Calculated properties

second transition state in the aqueous cleavage of the Si-O bond of Si-OH at a bridgehead of the cage Si(OSiH2O)3SiH (a cluster model of SiO2) by acid hydrolysis with H3O⁺, 3 further explicit waters, etchant at 1 mol/L, associative path; at this point: Si-O breaks and H transfer
functional: B3LYP-D4/C-PCM
Si–O(leaving group) distance: 2.018 Å
magnitude of the imaginary wavenumber: 443 cm⁻¹

amorphous In-Zn oxide (In:Zn = 1:3), Zn atom (bonded to 4 O; 2.41 Å from the defect) at an O vacancy (charge +2; the missing O was bonded to 1 In and 3 Zn; nearest metals Zn at 2.2 Å, Zn at 2.4 Å, Zn at 2.4 Å, In at 2.6 Å and Zn at 3.1 Å)
functional: r²SCAN
remark: such values missed their lab check; a learned potential made the glass
C_Q(⁶⁷Zn): 46.3 MHz
ηQ: 0.44

amorphous oxide of Ga and Zn in the atomic ratio 2:1, Ga atom (bonded to 4 O; to 5 O without the defect; 3.90 Å from the defect) at interstitial H (charge -1; as H on metal; nearest metals Ga at 1.6 Å, Zn at 2.1 Å, Ga at 2.3 Å, Ga at 2.9 Å and Ga at 3.1 Å)
functional: LAK on r2SCAN geometries
remark: such values missed their lab check; a learned potential made the glass; usually not the lowest form at this charge; includes a lasting rearrangement of the glass
⁷¹Ga C_Q: 10.3 MHz

amorphous oxide of In and Zn in the atomic ratio 1:1, O atom (bonded to 2 In and 1 Zn; to 3 In and 1 Zn without the defect; 3.25 Å from the defect) at an O vacancy with one H 2.3 Å away (charge -1; as H on metal; the missing O was bonded to 1 In and 3 Zn; the metals nearest to the vacant site are In at 1.9 Å, Zn at 2.0 Å, Zn at 2.2 Å, Zn at 2.2 Å and In at 3.0 Å)
functional: HSE06 on r2SCAN geometries
remark: such values missed their lab check; a learned potential made the glass; it may ionize in a larger cell; metals trap two of the electrons, and in HSE06 such forms are almost never as stable as charge +1
¹⁷O quadrupolar coupling constant C_Q: 4.30 MHz

amorphous In-Ga-Zn-O (In:Ga:Zn = 1:3:6), hydroxyl's O at an O vacancy holding two H (charge +2)
functional: LAK ΔSCF on r2SCAN geometries
remark: a learned potential made the glass; without the cell's charged background, about 0.2 eV higher per unit of positive charge; some sites aren't minima in HSE06; some sites include a lasting rearrangement of the glass
O 1s core-level shift (CLS) averaged over 8 sites and referenced to the mean O binding energy in the defect-free film: 1.67 eV
O 1s BE shift vs. the defect-free film's O mean (lowest of 8 sites): 1.14 eV
ΔBE(O 1s) relative to the O mean in the defect-free film (max of 8 sites): 2.22 eV

c-CeO₂(110) (fluorite, Fm-3m, free-standing slab, 8 cation layers), with 2 HCl taken up on each face per 42 Å² cell
functional: one-shot HSE06 on r2SCAN+rVV10 orbitals and geometries
remark: not checked against measurements; sensitive to the arrangement of H; one-shot gaps come out too wide in this compound; the k-mesh can miss a band edge
bulk-referenced EA on the higher-vacuum-level side of the slab: 3.91 eV
Eea relative to the bulk conduction-band edge (face with the lower vacuum energy): 3.71 eV

rutile GeO2 [P42/mnm], Br migration by the interstitial mechanism, path: the lowest for long-range travel along one line, charge +1
functional: r²SCAN
remark: not checked against measurements
energy barrier to migration with the cell volume changed hydrostatically by -1.5%: 0.741 eV
energy barrier to migration with the cell volume changed hydrostatically by +1.5%: 0.758 eV
activation energy for migration under -2% biaxial strain in the (001) plane: 0.783 eV
diffusion barrier for the most favourable orientation under uniaxial [100] loading, strain -1%: 0.827 eV
diffusion barrier for the most favourable orientation under uniaxial [100] loading, strain +1%: 0.804 eV

gas-phase dissociative ionization e⁻ + InMe(OtBu) → InMe⁺ + OtBu + 2 e⁻
functional: CCSD(T)//ωB97X-D3(BJ)
remark: not checked against measurements
thermochemical threshold at 0 K: 9.43 eV

CCHCHCHCC/Pt(111)
functional: rev-vdW-DF2
net charge of the adsorbed species by Bader analysis: -0.27 e
adsorption-induced work function change at a coverage of one adsorbate per 1.29 nm²: -0.90 eV
wavenumber of the stiffest harmonic adsorbate mode: 3092 cm⁻¹

silicon on the carbon site near the interface of SiO₂ with the polar faces of 4H-SiC (model 3), 3.8 Å into the 4H-SiC from interface 1, the Si face, (0001), of 4H-SiC against SiO2, at a site bonded to 4 Si, Fermi level at the VBM of 4H-SiC, against Si and graphite
functional: HISS
remark: one site in one model; not checked against measurements
E^f (q = +2): 3.74 eV
E^f (q = +1): 3.53 eV
E^f (q = 0): 3.98 eV

otherwise bare AlAs(110), reaction AsH2C(CH3)3(g) + Cl* → AsHC(CH3)3* + HCl(g) (exchange with a surface group; the molecule's H atom bonds to the surface group's Cl atom, and the rest of the molecule stays on the surface) at a surface Al atom, a neighbouring As bears H, 1.36 nm² cell
functional: RPBE//r2SCAN+rVV10
remark: not checked against measurements; no saddle was found
Ea (relative to the adsorbed state): 1.86 eV

gaseous AsO2H, name: hydridodioxoarsenic
functional: binary-encounter-Bethe (BEB) theory on G0W0 levels//ωB97X-D3(BJ)
remark: not checked against measurements
k_ion (Maxwellian electrons, kBT = 2 eV): 7.7e-17 m³/s
k_ion (Maxwellian electrons, kBT = 3 eV): 8.5e-16 m³/s
k_ion (Maxwellian electrons, kBT = 5 eV): 6.8e-15 m³/s
k_ion (Maxwellian electrons, kBT = 10 eV): 4e-14 m³/s

AlN, Cr at the Al position (Cr_{Al}), charge -1, 4 unpaired electrons, no free-carrier scattering, 1e20 defects/cm³, 300 K, relaxation-time approximation
functional: r2SCAN + T-matrix and Boltzmann transport
remark: this method missed its lab check on dopants that give free carriers; the defect's scattering is probably a little low; leaves out scattering by the defect's spin or reorientation
cut-off frequency below which phonon modes account for 50% of the lattice heat conduction: 5.6 THz
phonon mean-free-path threshold below which 50% of heat conduction occurs: 86 nm

Ru₇₂Ta₁₈C₁₀ as a non-crystalline solid, melt-quenched, atoms at rest
functional: PBEsol + Kubo-Greenwood
remark: the same calculation in r2SCAN missed its lab check on glasses; a learned potential made the glass
residual electrical resistivity: 125 uOhm cm

aqueous conversion of [Cd(C2HO4)(H2O)5]⁺ (octahedral, singlet, ligand bound by 1 carboxyl O, protonated at carboxyl O) to [Cd(C2HO4)(H2O)4]⁺ (octahedral, singlet, ligand bound by 2 carboxyl O, protonated at carboxyl O), balanced by liquid water; ligand, in any protonation state: oxalate
functional: PBE0-D3(BJ)/SMD//B3LYP-D4 with no outer waters
remark: not checked against measurements
change in standard Gibbs free energy at 25 °C: -2.5 kJ mol⁻¹

Co [P6₃/mmc], in shear on (0001) along [1-100], other stresses relaxed
functional: r²SCAN
remark: the same calculation in PBEsol missed its lab check; this functional wrongly puts hcp cobalt above fcc, which may make its peak early
ideal shear strength (first maximum of the true stress): 3.77 GPa